Computed values

At the r2SCAN+SOC level, a neutral W vacancy (site 3 of 4) in W7MoN8 (space group P2) (32-atom cell) shows a mean density of states in a window of roughly ±0.4 eV centred on E_F of 0.429 states/eV per atom.
At the SOGGA level, RuPt2Au (space group R-3m, no. 166) (remark: doubtful: it includes the strain energy of another functional's geometry) shows a formation energy of 0.07 eV per atom.
At the HISS+SOC level, a sheet of BiNO4 (space group Aem2) (1 layer) shows an E_vac − E_CBM of 5.62 eV.
At the DFT (r2SCAN) level, a neutral missing Rh atom in Sr2Rh3Pt (space group R-3m, no. 166) (24-atom cell, μ_i = μ_i(pure element)) shows an energy of formation of 1.18 eV.
According to DFT (LDA), a substitutional Ga impurity at the As site (site 1 of 3) in CuGe3As4 (space group Pmn21, no. 31) (sublattice concentration 1/16) (remark: doubtful: it includes the strain energy of another functional's geometry) has a substitution energy of -0.39 eV.
At the hybrid DFT (HSE06) level, a (010)-oriented Sn5Se6 surface (space group C2/m, no. 12) (6.1 Å slab) (remark: doubtful) shows a mean density of states in a window of roughly ±0.2 eV centred on E_F of 0.171 states/eV per atom.
According to r2SCAN+SOC, the (100) surface of La2SnSe5 (space group Pbam) (4.0 Å film) has an ionization potential (IP) of 6.16 eV.
At the hybrid DFT (HSE06) level, InGa2AlAs4 (space group Pmm2) shows a calculated largest energy gap near the Fermi level of 1.224 eV and a calculated HOMO-LUMO energy gap ΔE_HL of 1.224 eV.
According to HISS, a (010)-oriented YIrGe surface (space group Pnma, no. 62) (4.3 Å slab) has a calculated band gap of 0.00 eV.
According to DFT (r2SCAN), Hf substituting for Zr in ZrMoAl6 (space group P4/mmm) (1 in 4) has a lattice parameter a of 3.854 Å, a unit-cell parameter c of 8.599 Å, an average of the 12 shortest interatomic distances from the doping site of 2.855 Å and a relative change in volume per atom of -0.318 %.
According to DSH, Sn substituting for W in WO3 (space group P-421m) (1 in 8) has a calculated HOMO-LUMO energy gap ΔE_HL of 1.507 eV and a largest local magnetic moment (spin contribution) of 0.676 μ_B.
At the DFT (PBEsol) level, a neutral Rh-on-Au antisite in Mg2RhAu4 (space group I4/mmm, no. 139) (28-atom host supercell) shows a mean density of states in a window of roughly ±0.4 eV centred on E_F of 0.497 states/eV per atom.
According to r2SCAN+D3(BJ), Cd4HgSe2Te3 (space group R3m, no. 160) (remark: doubtful: it includes the strain energy of another functional's geometry) has a formation energy of -0.51 eV per atom.
At the HSE06+D3(BJ) level, a substitutional Pb impurity at the Sn site (site 2 of 3) in Sn3PtS5Se3 (space group P3m1, no. 156) (sublattice concentration 1/9) shows a calculated largest energy gap near the Fermi level of 0.647 eV and a calculated HOMO-LUMO energy gap ΔE_HL of 0.647 eV.
At the DFT (r2SCAN) level, Sb substituting for Co in B2 CoAl (space group Pm-3m) (1 in 16) (remark: doubtful: the cells may be in different spin or electronic states, so their differences needn't come from the stated change) shows a mean density of states in a window of roughly ±0.4 eV centred on E_F of 0.368 states/eV per atom and a total spin moment m_s of the cell of 8.128 μ_B.
At the hybrid DFT (HSE06) level, the (010) surface of Pb3TeO4I2 (space group Amm2) (8.6 Å film) shows an average distance from each atom to its closest neighbor of 2.334 Å, a vertical distance between the film's topmost and bottommost nuclei of 8.846 Å and a shortest interatomic contact of 1.879 Å.
At the Hartree-Fock level, a substitutional Ga impurity at the Zn site in MgZnS2 (space group Pmc21, no. 26) (sublattice concentration 1/8) shows a total spin moment m_s of the cell of 1 μ_B and a largest local magnetic moment (spin contribution) of 0.383 μ_B.
At the DFT (r2SCAN) level, a (001)-oriented Na4UO5 surface (space group I4/m, no. 87) (9.2 Å slab) shows an E_vac − E_CBM of 2.12 eV.
At the hybrid DFT (HSE06) level, a (100) film of SrScHfPt2 (about 9 Å thick, with Ir for the outermost Pt) shows a calculated band gap of 0.00 eV.
At the PBEsol+DMFT level, the (001) surface of PdNi2Sn4 (space group C2/m) (5.1 Å film) shows a max. long-lived d moment (PM state) of 0.069 μ_B, a maximum instantaneous local moment of a d shell of 0.953 μ_B and a quasiparticle mass enhancement of 1.143.
At the hybrid DFT (HSE06) level, a (10-10)-oriented RuAl6Si2 surface (space group P-62m, no. 189) (17.5 Å slab) shows a mean density of states in a window of roughly ±0.2 eV centred on E_F of 0.175 states/eV per atom.
At the r2SCAN+D3(BJ)-ATM+SOC level, the (10-10) surface of La2PtAs2 (space group P63/mmc) (15.0 Å film) (remark: doubtful: it includes the strain energy of another functional's geometry) shows a surface energy γ of 1.46 J m-2.
According to DFT (PBEsol), a substitutional Se impurity at the Cl site in K4AuCl3 (space group Pm-3m, no. 221) (sublattice concentration 1/12) has a total spin moment m_s of the cell of 1 μ_B and a largest local magnetic moment (spin contribution) of 0.719 μ_B.
According to r2SCAN+D3(BJ)+SOC, the (110) surface of Ag3Cu2 (space group P4mm) (6.1 Å film) (remark: doubtful: it includes the strain energy of another functional's geometry) has a surface energy γ of 1.57 J m-2.
According to mBEEF, a neutral S-on-Te antisite in Hf3S3Se2Te (space group P3m1, no. 156) (36-atom host supercell) has a mean density of states in a window of roughly ±0.4 eV centred on E_F of 0.119 states/eV per atom.
According to PBEsol+SOC, a (111)-oriented Cs2UBr6 surface (space group Fm-3m, no. 225) (19.1 Å slab) has a net magnetization of 0.18 μB per atom.
According to r2SCAN+D3(BJ), a (010)-oriented Ag2CdSiSeTe3 surface (space group Cm, no. 8) (13.1 Å slab) (remark: doubtful: it includes the strain energy of another functional's geometry) has a surface energy γ of 0.51 J m-2.
At the hybrid DFT (HSE06) level, a (110)-oriented MgSc2Ni surface (space group P4/mmm, no. 123) (4.5 Å slab) shows a calculated band gap of 0.00 eV.
According to DFT (r2SCAN), a (11-20)-oriented Cs2AgAuTe2 surface (space group P-6m2, no. 187) (9.5 Å slab) has a calculated direct band gap of 2.126 eV.
According to hybrid DFT (HSE06), ScAg3As2O7N (space group Cm) (far pair) (remark: doubtful) has a calculated largest energy gap near the Fermi level of 1.406 eV and a calculated HOMO-LUMO energy gap ΔE_HL of 1.406 eV.
At the hybrid DFT (HSE06) level, a substitutional Au impurity at the Cu site (next to 3 In and 6 Y) in YCuIn (space group P31m, no. 157) (sublattice concentration 1/9) shows a mean density of states in a window of roughly ±0.4 eV centred on E_F of 0.349 states/eV per atom.
According to rVV10, a two-dimensional (2D) nanosheet of CdI2 (space group R-3m, no. 166) (N = 3 layers) has an energy of cleavage of 0.29 J m-2.